PBEsol run on C5 Cr1 Si3 Ta1 (P3m1, No. 156) finished: energy of formation = 0.04 eV/atom
r2SCAN run on Al2 Cu2 Ir1 Pt1 (Fmm2, No. 42) finished: energy of formation = -0.16 eV/atom